First-principles data

An S atom (bonded to 3 O and C) of intact adsorbed MeSO3H on bare Ru(0001) (coverage 0.99 per nm²) was studied in RPBE ΔSCF on r2SCAN+rVV10 geometries (remark: not checked against measurements; at best metastable, as a reacted form is lower), where its core-level S 2p3/2 binding-energy shift (relative to S bonded to 3 O and C in gaseous MeSO3H, after adding the adsorbate-free surface's work function) equals -0.73 eV.